Si(111) surface with each topmost Si atom bonded to one H atom, etch step (*Si)SiI3 + HF(g) → *SiH + SiI3F(g) (HF breaking the last Si-Si back bond), 1.15 nm² cell by r2SCAN+rVV10 => zero-point correction to the activation barrier (from the adsorbed state) -0.13 eV, zero-point correction to the transition-state energy (relative to the separated reactants) -0.09 eV, zero-point correction to the adsorption energy before reaction 0.04 eV, zero-point correction to the reaction energy (from the separated reactants to the separated products) 0.02 eV
clean Ge(001)-(2×1) apart from the reaction site, reaction NH* → N* + H* (decomposition of an adsorbed fragment; the group's H moves to a surface Ge atom that is bonded to its site) bridging neighbouring atoms of two dimers in one row (Ge and Ge), 2.56 nm² cell by r2SCAN+rVV10 (remark: the surface rearranged as it relaxed) => zero-point correction to the activation barrier -0.18 eV, zero-point correction to the reaction energy -0.11 eV
otherwise Cl-covered Si(001)-2×1 with rebonded SB steps, reaction H* + H* → H2(g) (recombinative desorption) at two neighbouring rebonded atoms at a step's foot (Si-H and Ge-H), 4.73 nm² cell by r2SCAN+rVV10 => zero-point correction to the activation barrier -0.09 eV, zero-point correction to the reaction energy (to the separated products) -0.15 eV
silanol-terminated SiO2(101) in the α-cristobalite structure, αOH = 4.9 OH/nm² (single silanols only), reaction O-VOCl2* + H2O + H2O → O-VOCl(OH)* + HCl + H2O (co-reactant's ligand exchange; following O-H* + VOCl3 → O-VOCl2* + HCl; the grafted V is bonded to one O of the surface), 1.63 nm² cell by r2SCAN+rVV10 => zero-point correction to the activation barrier (from the adsorbed state) -0.13 eV, zero-point correction to the transition-state energy (relative to the separated reactants) 0.10 eV, zero-point correction to the co-adsorption energy of both molecules before reaction 0.23 eV, zero-point correction to the reaction energy (from the separated reactants to the separated products) -0.05 eV